Simulation summary

Calculations on VCr5Co4 [P4/mmm] with PET-OMat-S (machine-learned potential) yield a lowest optical phonon at the zone centre (negative if imaginary) of 81.39 cm⁻¹.